Computed values

TASK on r²SCAN geometries predicts that C-doped InAlP2 (P-4m2, 1.4×10²¹ cm⁻³, 12.5% of In sites substituted) (ordered alloy host, neutral dopants in a periodic supercell, lattice fixed at undoped r2SCAN values, Cs site, without spin-orbit coupling) (remark: not checked against measurements; another form is close in energy, and other methods may prefer it; the valence band edge is ill-defined) has a theoretical mean energy of the majority-spin C p level in the gap (above the valence band edge) of 0.61 eV, a theoretical bottom of the majority-spin C p level in the gap (above the valence band edge) of 0.45 eV, a theoretical top of the majority-spin C p level in the gap (above the valence band edge) of 0.75 eV, a filling of the majority-spin C p level in the gap of 100 % and a share on C of the majority-spin C p level in the gap of 32 %.